First-principles data

At the r²SCAN level, FeCo5 [Cmmm] shows an Im ε_inter at ħω = 0.5 eV of 47, an Im ε_inter at ħω = 0.75 eV of 26, an Im ε_inter at ħω = 1 eV of 16, an Im ε_inter at ħω = 1.25 eV of 11, an Im ε_inter at ħω = 1.5 eV of 8.1 and an Im ε_inter at ħω = 2 eV of 13. At the r²SCAN level, AgAuTi2 [P4mm, No. 99] shows an Im ε_inter at ħω = 0.5 eV of 7.6, an Im ε_inter at ħω = 0.75 eV of 22, an Im ε_inter at ħω = 1 eV of 39, an Im ε_inter at ħω = 1.25 eV of 28, an Im ε_inter at ħω = 1.5 eV of 31 and an Im ε_inter at ħω = 2 eV of 27. At the r²SCAN level, SrCa8Ir2 [C2/m] shows an Im ε_inter at ħω = 3 eV of 4.9 and an Im ε_inter at ħω = 5 eV of 2.5. At the r²SCAN level, Rh2Sr3Zn9 [Immm, No. 71] shows an Im ε_inter at ħω = 0.5 eV of 98, an Im ε_inter at ħω = 0.75 eV of 52, an Im ε_inter at ħω = 1 eV of 37, an Im ε_inter at ħω = 1.25 eV of 26, an Im ε_inter at ħω = 1.5 eV of 19 and an Im ε_inter at ħω = 2 eV of 14. According to r²SCAN, BCa2Ge2Ir2 [C2/m, No. 12] has an Im ε_inter at ħω = 3 eV of 13 and an Im ε_inter at ħω = 5 eV of 7.9. According to r²SCAN, Ga4NdNi [Cmcm, No. 63] has an Im ε_inter at ħω = 0.5 eV of 88, an Im ε_inter at ħω = 0.75 eV of 55, an Im ε_inter at ħω = 1 eV of 40, an Im ε_inter at ħω = 1.25 eV of 36, an Im ε_inter at ħω = 1.5 eV of 32 and an Im ε_inter at ħω = 2 eV of 26. At the r²SCAN level, B2MoRu5Sc2 [P4/mbm, No. 127] shows an Im ε_inter at ħω = 3 eV of 26 and an Im ε_inter at ħω = 5 eV of 12. At the r²SCAN level, S6Sc4Sr [Cmcm, No. 63] shows an Im ε_inter at ħω = 3 eV of 3.7 and an Im ε_inter at ħω = 5 eV of 6.5.